LiSn7Se8 (Fmmm, orthorhombic), close pair by LDA (remark: doubtful: it includes the strain energy of another functional's geometry) → binding energy E_b of the defect pair (negative for attraction) 0.289 eV
Ti2ZnO (Cmcm) by SevenNet-l3i5 (machine-learned potential) → atomic volume 13.1 Å3/atom
Ti2Si (P63/mmc) by r²SCAN+rVV10 → atomic volume 14.9 Å3/atom
WMoP2Sb2 (Cm, monoclinic) by PBEsol → formation energy per atom -0.22 eV atom⁻¹
Fe6ZrGe4 (R-3m) by LDA (remark: not the ground state) → magnetic moment per atom 1.32 μB per atom
ZrMnZn4 (F-43m, cubic), neutral O interstitial defect (O_i), 24-atom cell by HSE12 → density of states within about 0.4 eV of the Fermi energy 0.323 states/eV per atom, spin polarisation of the electronic states near the Fermi level -17.65 %, net magnetic moment of the simulation cell (spin only) 8.21 Bohr magnetons, maximum local spin moment 4.199 Bohr magnetons
lithium niobite (LiNbO2), Mg replacing Nb (Mg_Nb), 1 in 8 by DD-PBE0 (remark: doubtful: a hybrid seldom loses a moment, so this one has probably kept a false state from its start) → calculated electronic gap between occupied and empty levels 0.000 eV, net magnetic moment of the simulation cell (spin only) 0.110 Bohr magnetons, maximum local spin moment 0.015 Bohr magnetons
CoNiW2P4 (P-3m1), (10-10) surface, 8.6 Å film by r2SCAN → density of states within about 0.2 eV of the Fermi energy 0.487 states/eV per atom
Ta4Nb4Co (I4/mmm) by PBEsol → formation energy per atom 0.00 eV atom⁻¹
KRhTe2 (P-3m1, trigonal) by LDA → calculated E_g^dir 0.777 eV
Fe3Pt(0001) (R-3m, rhombohedral), 4.3 Å film by r2SCAN → density of states within about 0.2 eV of the Fermi energy 0.560 states/eV per atom, spin polarisation of the electronic states near the Fermi level -56.12 %, maximum local spin moment 3.132 Bohr magnetons
Au6Ag5Ge (Immm, orthorhombic) by r²SCAN+SOC → density of states within about 0.4 eV of the Fermi energy 0.301 states/eV per atom